Simulation summary

| Crystal | observed | Functional | Remark | ΔHf [eV per atom] |
|---|---|---|---|---|
| monoclinic Sc2O3 | Sc2O3 (Ia-3): formation enthalpy -1905 kJ/mol | DFT (PBE) | doubtful: it includes the strain energy of another functional's geometry | -3.58 |